DFT results

At the HSE level, Ti3TaIn2 [P4/mmm, tetragonal] (pressure: 7.5 GPa) shows a computed band gap of 0.00 eV.
According to WC, TaNbGaB [Cm, monoclinic] has a computed band gap of 0.00 eV.
According to DFT-LDA, LuTaO4 [I41/a] has a computed band gap of 4.25 eV.
According to OFR2, Co3CuAl2 [P4mm, tetragonal] (+1.5% (001) biaxial strain) has a computed band gap of 0.00 eV.
At the HSEsol level, TaNb2Si2C5 [P3m1, trigonal] shows a computed band gap of 0.00 eV.
According to GGA-PBEsol, In3Pt2 [C2/m, monoclinic] has a computed band gap of 0.00 eV.
At the HSE level, BeCu2SnTe4 [I-4] shows a computed band gap of 0.75 eV.
At the HSE level, Zr3CuAl3Sn2 [P-62m, hexagonal] (keeping the Zr3CuAl3Ge2 lattice) shows a computed band gap of 0.00 eV.